r2SCAN with HSE06 band edges run on magnesium sulfide (MgS) (space group R3m), substitutional Al impurity at the Mg site, site 3a at 0 0 0.22 (remark: further charges may be stable) finished: unpaired electrons (charge +1) = 0.00, unpaired electrons (charge 0) = 1
r2SCAN with HSE06 band edges run on chalcopyrite MgGeAs2, substitutional Cr impurity at the Mg site finished: unpaired electrons (charge +1) = 3, unpaired electrons (charge 0) = 4, unpaired electrons (charge -1) = 5